{"compound": "Ru", "space_group": "P63/mmc", "system": "Si-F pair (Si on Ru's site and F off-centre on a vacant Ru site), 96-site supercell, 3.23 Å apart, on lattice sites 2.65 Å apart, sharing no host neighbours, F beside 3 Ru", "method": "r²SCAN", "shortest F-Ru distance [Å]": 2.16, "displacement of F off the lattice site [Å]": 0.69}